Calculated properties

formula & symmetry & system & functional & remark & result \\
\hline
Sc(Me-amd)3 adsorbed on Al/Sc-terminated Al3Sc(111) precovered with 6.9 H per nm² & - & 2.03 nm² cell, Me-amd: N,N'-dimethylacetamidinate & r2SCAN+rVV10//rev-vdW-DF2 & the same calculation in rev-vdW-DF2 missed its lab check on clean surfaces; the search may have missed a lower arrangement of the layer & surface binding energy of the adsorbate, Eb (negative if bound) -2.00 eV \\
cubic Y2O3 & Ia-3 & In migration by the interstitial mechanism, path: the lowest for long-range travel, charge +1 & DFT (r2SCAN) & not checked against measurements & activation energy for migration 1.02 eV; ΔVm (> 0 if the migration barrier rises under compression) 4.7 Å³; rate of change of the diffusion barrier with equibiaxial tensile strain in the (001) plane, lowest value over orientations -107 meV/%; highest slope of migration energy vs. tensile biaxial strain in the (001) plane among hop orientations 26 meV/%; minimum strain derivative of the migration barrier over orientations, uniaxial stress along [110] (tensile strain positive) -43 meV/%; largest (most positive) strain coefficient of the migration energy among orientations, under uniaxial tension along [110] 34 meV/% \\
a-InGaZnO4 with 6.9 surface OH sites per nm² & - & band of the torsion of OH bonded to Ga (mixed with the Ga-O stretch of O bonded to two Ga and two Zn; one mode per cell) at the reacting site before the step O-H* + O-ZnEt* → (O)2Zn* + C2H6 (earlier: ZnEt2 binds at O-H and loses Et as C2H6), A_cell = 1.2 nm² & r2SCAN+rVV10 & not checked against measurements; one small patch, and a learned potential made the glass & IIR per cell (E ⊥ surface) 5.0 km/mol \\
antipolar orthorhombic (Pbca) HfO2 with Ga on 9.38% of the cation sites and V on 9.38% of the cation sites & - & stress-free, one quasi-random Hf26Ga3V3O64 cell & r2SCAN+rVV10 & - & Q_Bader(Ga), mean 2.02 e; Q_Bader(Hf), mean 2.73 e; Q_Bader(V), mean 2.33 e; Q_Bader(O), mean -1.31 e \\
monoclinic zirconium(IV) oxide & No. 14 & C at the O position paired with Ge at the Zr position, net charge +2, oxygen site of coordination number 3, defect symmetry C1 & DFT (r2SCAN) & - & interatomic distance d_C–O from the defect C, averaged over 2 adjacent O atoms 1.281 Å; total magnetic moment (spin contribution) 0 μ_B \\
cubic gold dialuminide & No. 225 & Nb diffusing by the vacancy mechanism, substitutional on the Al site, paired with an Al vacancy, chemical potentials limited by the elemental phases or spontaneous vacancy formation, competing compounds neglected & PBEsol on r2SCAN geometries & the same calculation in r2SCAN missed its lab check; diffusion in real samples may be far faster & activation energy for diffusion including vacancy formation in the gold-rich limit 2.18 eV; activation energy for diffusion including vacancy formation in the aluminum-rich limit 2.86 eV \\
the reaction TiBr4* + SiI3* → TiBr3* + SiBrI3* on Si/Ti-terminated C54-TiSi2(131) (axes a < b < c) & - & - & harmonic transition-state theory on RPBE//rev-vdW-DF2 & a reactant or product has no intact minimum; further bonds break past the saddle & log10 of the forward rate constant in site⁻¹ s⁻¹ at 200 °C and unit coverages -0.8; log10 of the forward rate constant in site⁻¹ s⁻¹ at 300 °C and unit coverages 1.5; log10 of the forward rate constant in site⁻¹ s⁻¹ at 400 °C and unit coverages 3.1 \\
amorphous indium gallium zinc oxide with an atomic ratio of In:Ga:Zn = 2:1:3 & - & O atom (bonded to 1 In, 2 Ga and 1 Zn; to 2 Ga and 1 Zn without the defect; 3.96 Å from the defect) at an O vacancy holding two H (charge +2; as one H on metal and a hydroxyl; the missing O was bonded to 3 In and 1 Zn; nearest metals In at 2.0 Å, Zn at 2.3 Å, In at 2.4 Å, In at 2.8 Å and Zn at 2.8 Å) & LAK on r2SCAN geometries & such values missed their lab check; a learned potential made the glass & ¹⁷O C_Q 2.61 MHz \\
perovskite BaTiO3 with 1 Ga for Ti and 1 Ta for Ti in 8 formula units & - & lowest arrangement found, stress-free, space group Cm, pseudocubic axes a ≤ b ≤ c & DFT (LDA) & the same calculation in r2SCAN+rVV10 missed its lab check; the cell is polar, so this may be a frozen ferroelectric's response & soft-mode frequency along the a axis 117 1/cm; frequency of the soft mode polarized along b 117 1/cm; soft-mode frequency ωs in the c direction 191 1/cm; soft-mode fraction of the ionic dielectric tensor component ε_ion,aa 0.21; Δε_soft/ε_ion along b 0.21; relative contribution of the soft mode to the lattice dielectric constant along c 0.27 \\
previously adsorbate-free (110) face of rutile-structure GeO2 in which 2 fluorine atoms take the place of each of 8.4 oxygen atoms per nm² & - & A = 1.07 nm² per surface cell & r2SCAN+rVV10 & sensitive to the slab's thickness & vacuum level shift relative to the unmodified surface, referenced to the electrostatic potential deep in the slab 1.34 eV \\
a Si vacancy with added 4 H near the interface of SiO2 on 4H-SiC(11-20) & - & 2.3 Å into the 4H-SiC from interface 1 & HISS & one site in one model; the defect moves or rebonds away from this site; its rebonding leaves an atom further out short of a bond; not checked against measurements & binding energy (positive if bound) relative to 4 free H atoms (Fermi level at the VBM of 4H-SiC) 11.88 eV; binding energy (positive if bound) relative to 4 free H atoms (Fermi level at mid-gap of 4H-SiC) 14.98 eV \\
sapphire (aluminum(III) oxide) & - & Cl at the O position paired with Ga at the Al position, charge 0, spin 1/2, about C1 symmetry, nucleus: O with 3 Al at 1.81 to 1.90 Å and 1 Ga at 2.03 Å, 2.03 Å from the atom with the most spin & PBEsol on HSE06 geometries & this charge is never the stable one; the sign means little, as η is near 1 & CQ(¹⁷O) -1.30 MHz \\